Relaxed structures from a DFT study of interstitial H near the interface of HfO2 on Ga-terminated GaAs(001)

They can include metastable forms and reference structures, such as a clean host or a free molecule. Learned potentials proposed many of the starting structures, and made any amorphous part.

A periodic cell (As40Ga48H3Hf38O87, net moment 1 μB), relaxed in r2SCAN:
216
Lattice="11.3358 0 0 0 11.3358 0 0.2078 -0.655 27.7449" pbc="T T T"
Ga 3.316 10.857 0.144
Ga 8.302 0.381 0.236
Ga 5.502 8.322 0.236
Ga 5.894 2.698 0.421
Ga 11.048 3.074 0.371
Ga 2.504 5.558 0.451
Ga 0.39 8.178 0.571
Ga 8.677 5.657 0.711
As 7.182 9.792 1.534
As 4.256 1.304 1.561
As 4.193 6.901 1.748
As 9.928 1.389 1.756
As 1.661 9.841 1.756
As 1.327 4.089 1.894
As 7.138 4.241 1.854
As 10.111 7.062 2.009
Ga 5.68 11.179 2.962
Ga 2.902 2.677 3.142
Ga 0.126 11.261 3.102
Ga 8.571 2.823 3.201
Ga 5.687 5.622 3.217
Ga 2.897 8.356 3.246
Ga 8.578 8.542 3.192
Ga 0.082 5.562 3.398
As 6.814 1.567 4.275
As 1.507 1.291 4.594
As 4.263 4.175 4.585
As 7.168 7.035 4.582
As 4.361 9.815 4.568
As 10.101 9.834 4.605
As 9.965 4.125 4.722
As 1.538 6.975 4.725
H 7.838 0.64 5.268
Ga 2.926 -0.139 6.015
Ga 5.67 2.795 6.015
Ga 5.774 8.423 6.024
Ga 0.111 2.697 6.056
Ga 2.939 5.567 6.088
Ga 8.543 5.592 6.057
Ga 0.108 8.4 6.061
Ga 8.834 11.079 6.25
As 4.358 1.288 7.417
As 1.529 4.114 7.455
As 7.162 4.128 7.473
As 4.382 6.989 7.476
As 9.996 6.986 7.451
As 1.522 9.806 7.497
As 7.199 9.77 7.489
As 10.111 1.311 7.573
Ga 2.979 2.713 8.848
Ga 0.086 5.534 8.824
Ga 5.787 -0.104 8.858
Ga 8.611 2.713 8.916
Ga 5.773 5.567 8.919
Ga 2.946 8.379 8.912
Ga 8.576 8.356 8.898
Ga 0.149 -0.121 8.984
As 1.623 1.323 10.308
As 7.182 1.283 10.314
As 4.346 4.13 10.307
As 10.034 4.168 10.306
As 1.506 6.892 10.26
As 7.184 6.987 10.349
As 4.392 9.824 10.299
As 9.949 9.794 10.303
Ga 11.361 8.294 11.595
Ga 3.013 -0.082 11.738
Ga 5.78 2.72 11.713
Ga 0.219 2.777 11.651
Ga 8.616 5.587 11.734
Ga 8.497 -0.192 11.801
Ga 2.903 5.503 11.753
Ga 5.783 8.437 11.77
As 10.108 1.327 12.911
As 1.521 9.685 12.866
As 7.18 4.2 13.137
As 4.338 6.986 13.077
As 4.409 1.354 13.208
As 9.97 6.995 13.184
As 1.53 4.092 13.269
As 7.07 9.778 13.37
Ga 11.192 10.867 14.079
Ga 8.609 2.613 14.25
Ga 2.778 8.285 14.409
Ga 5.58 5.472 14.499
Ga 0.277 5.808 14.498
Ga 6.015 0.292 14.735
Ga 3.27 2.965 14.663
Ga 8.713 8.482 14.717
O 7.594 1.252 14.921
O 9.837 9.936 14.957
O 1.627 6.97 15.076
O 4.292 4.374 15.329
H 3.32 9.264 15.485
O 0.611 -0.166 15.743
O 9.061 2.96 16.037
O 3.14 1.985 16.178
O 5.94 6.072 16.21
O 11.127 5.404 16.266
O 8.209 7.791 16.392
O 5.858 0.776 16.543
O 10.868 8.072 16.507
O 5.463 9.082 16.824
Hf 1.696 0.88 17.05
Hf 7.862 1.442 17.02
Hf 10.507 10.156 16.96
Hf 1.366 6.961 17.139
O 8.79 -0.216 17.211
O 0.778 2.726 17.153
O 3.436 7.227 17.153
O 3.375 -0.247 17.295
Hf 10.42 3.797 17.288
Hf 4.227 5.233 17.279
Hf 6.405 7.569 17.503
O 2.197 5.107 17.631
O 1.637 8.959 17.758
Hf 9.702 7.324 17.932
Hf 3.732 9.213 17.85
Hf 4.591 1.404 18.015
O 11.396 0.253 18.195
O 4.081 3.467 18.293
O 9.247 5.298 18.297
O 9.211 2.308 18.549
O 6.599 2.046 18.603
O 5.326 6.088 18.727
O 10.296 9.146 18.761
Hf 1.971 3.532 18.87
O 0.187 6.906 18.884
O 7.892 7.824 18.931
O 2.48 1.521 18.986
O 11.267 3.87 19.194
O 5.005 8.502 19.353
O 4.947 0.115 19.462
Hf 0.878 8.96 19.67
Hf 10.587 1.114 19.842
O 2.537 7.331 20.043
O 2.729 10.062 20.011
Hf 9.621 4.708 20.188
Hf 7.656 2.123 20.308
O 8.814 0.443 20.423
O 2.281 4.589 20.577
Hf 4.51 6.762 20.558
O 0.214 10.729 20.656
O 7.713 4.121 20.841
Hf 4.87 10.007 20.821
Hf 7.918 8.058 20.877
O 0.801 1.873 21.037
Hf 2.328 0.443 21.103
O 9.724 2.741 21.069
O 9.263 6.543 21.092
O 5.033 4.761 21.299
O 6.762 9.696 21.339
O 6.434 6.813 21.361
O 11.149 5.082 21.536
Hf 1.442 6.385 21.485
O 0.45 8.175 21.519
O 9.246 9.407 21.633
O 3.508 2.174 21.702
O 6.749 1.181 21.835
O 4.369 8.345 21.975
O 4.116 -0.105 22.214
Hf 3.4 4.061 22.228
Hf 8.076 -0.364 22.29
Hf 11.26 3.115 22.441
Hf 6.677 4.96 22.434
O 3.222 6.213 22.426
Hf 11.067 9.866 22.619
O 1.602 10.779 22.731
O 9.909 0.214 23.141
Hf 10.036 6.314 23.083
O 1.634 3.886 23.211
O 7.976 6.265 23.337
Hf 4.71 1.461 23.394
O 9.901 4.237 23.53
O 0.685 6.419 23.518
O 6.361 3.077 23.573
O 10.107 8.319 23.724
Hf 4.161 7.638 23.86
O 0.346 1.977 24.023
O 5.554 5.654 24.049
O 7.7 10.277 24.114
O 3.904 3.421 24.194
O 2.993 1.118 24.52
O 2.286 8.3 24.501
O 4.361 9.76 24.46
O 6.058 8.006 24.556
Hf 2.427 10.388 24.649
O 5.91 0.712 24.831
O 11.486 10.23 24.756
Hf 10.561 0.716 25.142
Hf 1.922 2.931 25.079
O 3.334 6.141 25.241
O 9.139 2.161 25.299
Hf 7.131 2.366 25.322
O 9.637 6.283 25.273
Hf 7.406 6.537 25.297
Hf 6.189 9.854 25.302
Hf 1.386 6.588 25.407
O 7.765 4.404 25.524
Hf 9.863 4.249 25.555
O 0.616 4.58 25.571
Hf 9.894 8.815 25.619
Hf 4.744 4.709 25.687
O 7.987 8.365 26.128
O 0.504 1.814 26.459
O 11.412 7.932 26.549
O 9.58 10.691 26.478
O 5.719 3.072 26.623
O 2.393 10.584 26.575
O 3.089 3.884 26.66
O 5.852 6.245 26.695
O 7.303 0.941 27.212
O 5.069 9.267 27.167
H 8.278 6.016 27.426
O 1.753 6.314 27.515
O 10.022 3.76 27.57

A periodic cell (As40Ga48H3Hf38O87, charge -1), relaxed in r2SCAN:
216
Lattice="11.3358 0 0 0 11.3358 0 0.2078 -0.655 27.7449" pbc="T T T"
Ga 8.327 0.366 0.207
Ga 3.374 10.867 0.216
Ga 5.537 8.318 0.265
Ga 5.928 2.699 0.442
Ga 11.075 3.049 0.384
Ga 2.531 5.497 0.423
Ga 0.419 8.153 0.59
Ga 8.704 5.584 0.778
As 7.274 9.813 1.463
As 4.341 1.31 1.651
As 4.2 6.795 1.673
As 9.941 1.375 1.752
As 1.679 9.834 1.773
As 1.35 4.072 1.907
As 7.174 4.153 1.945
As 10.135 7.044 2.022
Ga 5.862 11.21 3.002
Ga 0.123 11.259 3.113
Ga 2.914 2.668 3.186
Ga 5.715 5.618 3.225
Ga 2.93 8.296 3.193
Ga 8.565 8.516 3.179
Ga 8.601 2.724 3.304
Ga 0.114 5.564 3.412
As 5.052 9.135 3.885
As 1.474 1.308 4.625
As 7.144 1.279 4.613
As 4.315 4.144 4.608
As 7.241 6.959 4.616
As 10.028 9.882 4.597
As 10.011 4.113 4.73
As 1.546 7.01 4.74
H 3.659 10.324 5.244
Ga 8.595 -0.074 6.04
Ga 5.737 2.724 6.03
Ga 5.797 8.379 6.017
Ga 2.81 -0.078 6.129
Ga 0.103 2.705 6.068
Ga 8.583 5.535 6.06
Ga 2.949 5.56 6.093
Ga 0.066 8.447 6.072
As 7.148 9.848 7.435
As 4.3 1.347 7.457
As 9.995 1.328 7.501
As 1.506 4.141 7.467
As 7.138 4.151 7.497
As 4.344 7.024 7.486
As 9.972 7.004 7.453
As 1.417 9.851 7.569
Ga 5.727 -0.065 8.848
Ga 11.399 5.571 8.827
Ga 8.539 8.424 8.847
Ga 8.574 2.741 8.915
Ga 2.953 2.771 8.876
Ga 5.737 5.603 8.918
Ga 2.889 8.416 8.915
Ga 11.349 -0.086 8.977
As 7.142 1.306 10.315
As 1.547 1.357 10.279
As 4.318 4.178 10.333
As 10.008 4.196 10.305
As 1.475 6.918 10.278
As 7.161 7.041 10.323
As 9.877 9.82 10.327
As 4.347 9.855 10.298
Ga 11.321 8.326 11.593
Ga 2.946 -0.048 11.713
Ga 0.188 2.814 11.658
Ga 5.752 2.755 11.709
Ga 8.592 5.631 11.715
Ga 8.437 -0.162 11.81
Ga 2.87 5.538 11.772
Ga 5.746 8.467 11.754
As 10.069 1.356 12.906
As 1.481 9.712 12.871
As 7.161 4.238 13.132
As 4.317 7.017 13.078
As 4.361 1.392 13.188
As 9.94 7.028 13.193
As 1.493 4.128 13.29
As 7.02 9.803 13.374
Ga 11.14 10.89 14.07
Ga 8.586 2.648 14.254
Ga 2.764 8.319 14.404
Ga 5.57 5.513 14.498
Ga 0.249 5.855 14.524
Ga 5.985 0.337 14.696
Ga 3.251 3.007 14.661
Ga 8.665 8.512 14.715
O 7.574 1.279 14.918
O 9.789 9.965 14.963
O 1.634 6.987 15.093
O 4.29 4.405 15.328
H 3.326 9.284 15.472
O 0.557 -0.132 15.735
O 9.028 2.984 16.052
O 3.118 2.039 16.186
O 5.935 6.108 16.212
O 11.078 5.457 16.29
O 8.206 7.82 16.402
O 5.814 0.838 16.498
O 10.894 8.123 16.505
O 5.478 9.131 16.857
Hf 1.65 0.921 17.021
Hf 7.82 1.463 17.023
Hf 10.468 10.187 16.959
O 0.757 2.77 17.124
O 3.317 -0.216 17.191
O 8.745 -0.19 17.216
Hf 1.408 7.014 17.152
O 3.475 7.269 17.2
Hf 10.396 3.826 17.289
Hf 4.228 5.258 17.28
Hf 6.383 7.59 17.533
O 2.195 5.136 17.626
O 1.675 8.991 17.786
Hf 9.716 7.331 17.903
Hf 3.771 9.322 17.906
Hf 4.546 1.39 17.972
O 11.363 0.294 18.186
O 4.072 3.476 18.285
O 9.247 5.313 18.316
O 6.544 1.986 18.641
O 9.161 2.336 18.568
O 5.346 6.054 18.738
O 10.291 9.161 18.753
Hf 1.978 3.548 18.856
O 0.199 6.936 18.875
O 7.908 7.81 18.932
O 2.472 1.524 18.96
O 4.917 -0.134 19.223
O 11.259 3.851 19.194
O 5.037 8.448 19.369
Hf 0.872 8.96 19.672
Hf 10.587 1.135 19.853
O 2.72 10.059 20.027
O 2.542 7.326 20.059
Hf 9.62 4.705 20.199
Hf 7.651 2.124 20.307
O 8.821 0.45 20.431
O 2.289 4.595 20.566
Hf 4.519 6.743 20.556
O 0.215 10.741 20.661
O 7.714 4.118 20.842
Hf 4.883 9.981 20.814
Hf 7.924 8.041 20.877
O 0.803 1.877 21.044
Hf 2.308 0.427 21.13
O 9.728 2.744 21.088
O 9.272 6.536 21.104
O 5.049 4.742 21.309
O 6.774 9.688 21.323
O 6.439 6.802 21.372
O 11.16 5.086 21.536
Hf 1.454 6.386 21.498
O 0.454 8.174 21.524
O 9.252 9.394 21.639
O 3.5 2.171 21.681
O 6.722 1.156 21.811
O 4.372 8.344 21.969
O 4.146 -0.083 22.151
Hf 3.407 4.05 22.222
Hf 8.081 -0.376 22.286
Hf 11.268 3.125 22.449
O 3.238 6.206 22.433
Hf 6.688 4.947 22.452
Hf 11.078 9.859 22.632
O 1.628 10.746 22.739
Hf 10.048 6.312 23.095
O 9.911 0.189 23.152
O 1.647 3.891 23.21
O 7.987 6.268 23.337
Hf 4.741 1.465 23.378
O 9.914 4.243 23.54
O 0.697 6.427 23.526
O 6.393 3.053 23.562
O 10.122 8.323 23.738
Hf 4.159 7.637 23.863
O 0.358 1.962 24.004
O 5.57 5.636 24.058
O 7.662 10.286 24.099
O 3.936 3.406 24.173
O 4.362 9.771 24.429
O 3 1.107 24.486
O 2.305 8.297 24.54
O 6.048 8.003 24.562
Hf 2.428 10.386 24.697
O 5.897 0.721 24.842
O 0.188 10.231 24.767
Hf 10.574 0.717 25.144
Hf 1.943 2.907 25.064
O 3.344 6.128 25.244
O 9.156 2.162 25.294
Hf 7.144 2.36 25.342
O 9.649 6.281 25.286
Hf 7.41 6.535 25.296
Hf 6.168 9.857 25.306
Hf 1.395 6.564 25.428
O 7.775 4.396 25.51
Hf 9.871 4.249 25.576
O 0.619 4.566 25.562
Hf 9.917 8.8 25.637
Hf 4.756 4.709 25.706
O 8.009 8.351 26.105
O 9.6 10.691 26.44
O 0.523 1.799 26.452
O 5.74 3.083 26.645
O 3.081 3.831 26.612
O 11.44 7.923 26.561
O 2.493 10.63 26.612
O 5.873 6.243 26.68
O 7.332 0.959 27.193
O 5.088 9.264 27.172
H 8.257 5.904 27.481
O 1.751 6.265 27.517
O 10.045 3.729 27.576

A periodic cell (As40Ga48H3Hf38O87, net moment 1 μB), relaxed in r2SCAN:
216
Lattice="11.3358 0 0 0 11.3358 0 0.2078 -0.655 27.7449" pbc="T T T"
Ga 8.321 0.365 0.236
Ga 5.526 8.316 0.235
Ga 3.37 10.861 0.191
Ga 5.925 2.683 0.427
Ga 11.073 3.054 0.373
Ga 2.524 5.533 0.451
Ga 0.405 8.157 0.571
Ga 8.692 5.582 0.765
As 7.214 9.773 1.525
As 4.349 1.288 1.64
As 4.221 6.873 1.738
As 1.672 9.829 1.745
As 9.955 1.374 1.754
As 1.36 4.056 1.902
As 7.166 4.149 1.932
As 10.133 7.035 2.007
Ga 5.825 11.191 3.037
Ga 0.146 11.251 3.101
Ga 2.928 2.642 3.172
Ga 5.709 5.597 3.22
Ga 2.905 8.331 3.216
Ga 8.597 8.518 3.172
Ga 8.6 2.72 3.287
Ga 0.112 5.547 3.392
As 4.395 9.791 4.499
As 1.543 1.242 4.626
As 7.158 1.264 4.596
As 4.313 4.133 4.593
As 7.181 7.023 4.574
As 10.043 9.884 4.583
As 9.997 4.119 4.716
As 1.544 6.982 4.723
Ga 8.608 -0.086 6.035
Ga 0.122 2.681 6.05
Ga 5.769 2.738 5.995
Ga 8.553 5.582 6.042
Ga 0.059 8.419 6.034
Ga 5.76 8.417 6.005
Ga 2.955 5.544 6.086
Ga 3.005 11.126 6.095
H 4.038 9.984 7.035
As 4.357 1.364 7.43
As 1.506 4.129 7.448
As 9.975 7.002 7.438
As 7.166 9.834 7.421
As 10.006 1.323 7.481
As 7.152 4.157 7.474
As 4.359 7.001 7.467
As 1.433 9.81 7.51
Ga 5.753 -0.075 8.84
Ga 0.066 5.557 8.816
Ga 8.55 8.416 8.843
Ga 11.378 -0.087 8.938
Ga 8.592 2.741 8.901
Ga 2.952 2.757 8.853
Ga 5.75 5.591 8.909
Ga 2.905 8.398 8.897
As 1.565 1.34 10.261
As 7.166 1.301 10.302
As 4.331 4.155 10.31
As 10.016 4.188 10.295
As 1.485 6.903 10.259
As 7.168 7.034 10.312
As 4.36 9.846 10.279
As 9.91 9.812 10.298
Ga 0.199 2.797 11.643
Ga 11.337 8.313 11.582
Ga 2.966 -0.062 11.705
Ga 5.767 2.737 11.704
Ga 8.596 5.624 11.708
Ga 8.47 -0.166 11.798
Ga 2.882 5.521 11.755
Ga 5.757 8.464 11.75
As 10.089 1.347 12.906
As 1.495 9.703 12.856
As 7.167 4.229 13.12
As 4.324 7.007 13.064
As 4.377 1.374 13.182
As 9.95 7.017 13.177
As 1.509 4.108 13.267
As 7.044 9.799 13.361
Ga 11.167 10.883 14.073
Ga 8.595 2.642 14.244
Ga 2.765 8.305 14.396
Ga 5.567 5.496 14.49
Ga 0.259 5.83 14.497
Ga 5.993 0.32 14.711
Ga 3.257 2.984 14.655
Ga 8.687 8.502 14.711
O 7.571 1.283 14.909
O 9.813 9.954 14.954
O 1.622 6.983 15.07
O 4.284 4.391 15.318
H 3.316 9.279 15.466
O 0.588 -0.152 15.737
O 9.048 2.975 16.037
O 3.127 2.001 16.168
O 5.929 6.094 16.201
O 11.107 5.425 16.265
O 8.202 7.808 16.39
O 5.838 0.801 16.521
O 10.87 8.094 16.5
O 5.46 9.104 16.838
Hf 1.68 0.895 17.037
Hf 7.843 1.457 17.013
Hf 10.488 10.171 16.956
O 0.77 2.743 17.141
Hf 1.373 6.982 17.134
O 8.771 -0.199 17.204
O 3.441 7.248 17.163
O 3.354 -0.236 17.265
Hf 10.411 3.81 17.284
Hf 4.222 5.247 17.271
Hf 6.393 7.582 17.509
O 2.192 5.122 17.623
O 1.641 8.972 17.763
Hf 9.702 7.329 17.916
Hf 3.735 9.246 17.873
Hf 4.575 1.402 17.998
O 11.384 0.267 18.191
O 4.076 3.474 18.28
O 9.249 5.305 18.301
O 6.583 2.035 18.609
O 9.195 2.32 18.554
O 5.327 6.081 18.725
O 10.289 9.154 18.756
Hf 1.974 3.541 18.86
O 0.188 6.92 18.875
O 7.895 7.82 18.928
O 2.476 1.527 18.975
O 11.266 3.865 19.193
O 4.948 0.043 19.387
O 5.015 8.486 19.358
Hf 0.87 8.96 19.667
Hf 10.591 1.125 19.844
O 2.538 7.329 20.046
O 2.729 10.06 20.008
Hf 9.624 4.708 20.19
Hf 7.657 2.123 20.302
O 8.823 0.447 20.427
O 2.284 4.591 20.572
Hf 4.513 6.758 20.555
O 0.219 10.733 20.66
O 7.716 4.12 20.838
Hf 4.882 10.002 20.816
Hf 7.926 8.054 20.874
O 0.803 1.871 21.045
Hf 2.322 0.433 21.112
O 9.729 2.745 21.077
O 9.27 6.542 21.096
O 5.039 4.756 21.301
O 6.772 9.693 21.337
O 6.441 6.81 21.359
O 11.155 5.084 21.539
Hf 1.45 6.386 21.488
O 0.452 8.173 21.52
O 9.255 9.403 21.637
O 3.507 2.173 21.694
O 6.745 1.173 21.826
O 4.374 8.345 21.973
O 4.128 -0.097 22.189
Hf 3.402 4.057 22.222
Hf 8.084 -0.368 22.288
Hf 11.265 3.118 22.445
Hf 6.684 4.96 22.432
O 3.229 6.212 22.428
Hf 11.079 9.863 22.626
O 1.62 10.761 22.738
Hf 10.044 6.313 23.086
O 9.917 0.202 23.151
O 1.641 3.886 23.215
O 7.985 6.268 23.334
Hf 4.721 1.461 23.383
O 9.912 4.242 23.542
O 0.693 6.423 23.525
O 6.375 3.071 23.57
O 10.117 8.32 23.733
Hf 4.167 7.641 23.86
O 0.35 1.973 24.023
O 5.568 5.652 24.049
O 7.694 10.281 24.113
O 3.919 3.416 24.187
O 4.365 9.768 24.447
O 2.996 1.116 24.504
O 2.303 8.3 24.529
O 6.06 8.01 24.561
Hf 2.431 10.39 24.681
O 5.908 0.718 24.833
O 11.51 10.229 24.771
Hf 10.568 0.712 25.145
Hf 1.932 2.921 25.075
O 3.349 6.13 25.238
O 9.148 2.16 25.305
Hf 7.14 2.363 25.321
O 9.635 6.286 25.288
Hf 7.407 6.537 25.29
Hf 6.184 9.864 25.302
Hf 1.402 6.574 25.414
O 7.768 4.402 25.516
Hf 9.865 4.253 25.569
O 0.62 4.572 25.576
Hf 9.905 8.798 25.63
Hf 4.758 4.701 25.684
O 7.998 8.352 26.134
O 0.524 1.797 26.457
O 9.594 10.678 26.476
O 5.742 3.069 26.64
O 11.432 7.918 26.551
O 2.478 10.624 26.603
O 3.102 3.869 26.651
O 5.862 6.24 26.691
O 7.315 0.918 27.206
O 5.093 9.263 27.172
H 8.239 5.915 27.491
O 1.77 6.291 27.521
O 10.041 3.732 27.577

A periodic cell (As40Ga48H3Hf38O87, net moment 1 μB), relaxed in r2SCAN:
216
Lattice="11.3358 0 0 0 11.3358 0 0.2078 -0.655 27.7449" pbc="T T T"
Ga 8.322 0.349 0.224
Ga 5.526 8.293 0.22
Ga 3.362 10.85 0.188
Ga 11.108 3.058 0.344
Ga 5.924 2.667 0.43
Ga 2.534 5.539 0.453
Ga 0.406 8.148 0.574
Ga 8.687 5.559 0.77
As 7.215 9.705 1.475
As 4.348 1.272 1.651
As 10.013 1.36 1.68
As 4.225 6.877 1.749
As 1.683 9.812 1.752
As 1.363 4.066 1.899
As 7.158 4.127 1.952
As 10.13 7.018 2.004
Ga 5.789 11.063 2.971
Ga 0.147 11.239 3.081
Ga 2.928 2.657 3.171
Ga 8.68 2.703 3.21
Ga 5.704 5.598 3.239
Ga 2.917 8.334 3.245
Ga 8.6 8.509 3.169
Ga 0.105 5.543 3.401
As 7.464 0.919 4.287
As 1.494 1.289 4.594
As 4.245 4.197 4.613
As 7.167 7.04 4.584
As 4.363 9.808 4.571
As 10.09 9.839 4.579
As 9.966 4.123 4.721
As 1.531 6.985 4.728
H 6.498 1.99 5.202
Ga 2.924 -0.118 6.012
Ga 0.1 8.42 6.049
Ga 5.752 8.42 6.029
Ga 0.099 2.708 6.058
Ga 2.914 5.582 6.107
Ga 8.534 5.604 6.058
Ga 8.686 11.166 6.055
Ga 5.583 2.954 6.207
As 9.979 7.017 7.443
As 7.162 9.838 7.437
As 4.294 1.324 7.464
As 9.999 1.329 7.485
As 1.497 4.132 7.465
As 4.351 7.013 7.491
As 1.498 9.837 7.488
As 7.145 4.239 7.564
Ga 11.392 5.565 8.825
Ga 0.068 -0.086 8.925
Ga 5.752 -0.065 8.856
Ga 2.922 2.742 8.883
Ga 8.58 2.748 8.918
Ga 2.912 8.415 8.913
Ga 8.551 8.421 8.858
Ga 5.743 5.65 8.981
As 1.537 1.347 10.294
As 7.154 1.312 10.314
As 4.315 4.162 10.319
As 10.006 4.199 10.306
As 1.48 6.919 10.26
As 9.919 9.829 10.293
As 4.359 9.86 10.297
As 7.168 7.079 10.359
Ga 11.333 8.326 11.585
Ga 2.957 -0.049 11.717
Ga 0.178 2.81 11.663
Ga 5.752 2.751 11.715
Ga 8.589 5.636 11.721
Ga 8.469 -0.159 11.8
Ga 2.873 5.532 11.762
Ga 5.752 8.495 11.784
As 10.075 1.356 12.92
As 1.492 9.71 12.864
As 7.158 4.24 13.126
As 4.317 7.018 13.072
As 4.37 1.381 13.193
As 9.948 7.027 13.181
As 1.5 4.12 13.275
As 7.044 9.819 13.381
Ga 11.164 10.892 14.077
Ga 8.583 2.656 14.252
Ga 2.759 8.311 14.405
Ga 5.56 5.504 14.493
Ga 0.252 5.84 14.503
Ga 5.985 0.329 14.726
Ga 3.248 2.992 14.66
Ga 8.686 8.509 14.716
O 7.553 1.306 14.92
O 9.813 9.959 14.957
O 1.617 6.988 15.075
O 4.278 4.398 15.321
H 3.305 9.287 15.479
O 0.588 -0.149 15.739
O 9.043 2.985 16.042
O 3.125 2.006 16.172
O 5.927 6.095 16.205
O 11.104 5.432 16.271
O 8.199 7.811 16.392
O 5.836 0.797 16.536
O 10.866 8.097 16.5
O 5.456 9.104 16.834
Hf 1.681 0.896 17.039
Hf 7.841 1.464 17.018
Hf 10.487 10.175 16.958
O 0.766 2.743 17.144
Hf 1.369 6.982 17.137
O 8.771 -0.192 17.203
O 3.437 7.247 17.162
O 3.356 -0.233 17.271
Hf 10.41 3.813 17.287
Hf 4.22 5.249 17.275
Hf 6.391 7.585 17.51
O 2.189 5.122 17.624
O 1.637 8.973 17.762
Hf 9.699 7.331 17.917
Hf 3.73 9.244 17.867
Hf 4.574 1.408 18.009
O 11.384 0.267 18.192
O 4.074 3.478 18.286
O 9.244 5.308 18.302
O 6.582 2.043 18.614
O 9.196 2.323 18.556
O 5.326 6.085 18.726
O 10.287 9.156 18.756
Hf 1.971 3.541 18.861
O 0.184 6.923 18.877
O 7.893 7.823 18.929
O 2.475 1.529 18.976
O 11.264 3.871 19.194
O 4.944 0.064 19.408
O 5.012 8.491 19.354
Hf 0.868 8.962 19.666
Hf 10.588 1.124 19.844
O 2.538 7.328 20.043
O 2.727 10.06 20.006
Hf 9.621 4.71 20.189
Hf 7.655 2.124 20.307
O 8.819 0.447 20.427
O 2.281 4.591 20.573
Hf 4.512 6.76 20.555
O 0.216 10.733 20.66
O 7.715 4.12 20.838
Hf 4.878 10.002 20.816
Hf 7.925 8.054 20.874
O 0.803 1.873 21.038
Hf 2.323 0.434 21.109
O 9.727 2.745 21.077
O 9.269 6.542 21.095
O 5.038 4.756 21.297
O 6.77 9.693 21.329
O 6.439 6.811 21.359
O 11.154 5.087 21.538
Hf 1.45 6.386 21.487
O 0.454 8.174 21.519
O 9.253 9.402 21.634
O 3.509 2.172 21.691
O 6.742 1.173 21.83
O 4.374 8.345 21.973
O 4.126 -0.1 22.192
Hf 3.403 4.056 22.22
Hf 8.08 -0.371 22.286
Hf 11.267 3.122 22.439
Hf 6.682 4.96 22.43
O 3.23 6.212 22.425
Hf 11.079 9.86 22.623
O 1.619 10.76 22.735
Hf 10.046 6.31 23.085
O 9.912 0.196 23.153
O 1.643 3.889 23.212
O 7.986 6.266 23.331
Hf 4.724 1.458 23.38
O 9.915 4.24 23.542
O 0.693 6.424 23.524
O 6.376 3.07 23.572
O 10.117 8.317 23.727
Hf 4.166 7.637 23.859
O 0.352 1.968 24.006
O 5.566 5.649 24.043
O 7.681 10.275 24.104
O 3.921 3.41 24.182
O 4.365 9.766 24.445
O 2.998 1.113 24.501
O 2.305 8.296 24.53
O 6.055 8.005 24.567
Hf 2.431 10.389 24.677
O 5.907 0.717 24.834
O 11.514 10.224 24.766
Hf 10.571 0.708 25.132
Hf 1.932 2.918 25.069
O 3.35 6.122 25.232
O 9.152 2.155 25.307
Hf 7.142 2.358 25.321
O 9.635 6.284 25.287
Hf 7.406 6.533 25.284
Hf 6.18 9.862 25.303
Hf 1.406 6.57 25.413
O 7.769 4.397 25.511
Hf 9.865 4.252 25.568
O 0.62 4.571 25.575
Hf 9.909 8.789 25.625
Hf 4.76 4.689 25.679
O 8.002 8.345 26.122
O 0.551 1.8 26.428
O 9.588 10.671 26.456
O 5.746 3.06 26.644
O 11.433 7.913 26.554
O 2.472 10.621 26.601
O 3.106 3.869 26.652
O 5.86 6.221 26.683
O 7.313 0.903 27.207
O 5.086 9.254 27.172
H 8.232 5.888 27.493
O 1.778 6.293 27.519
O 10.044 3.72 27.574
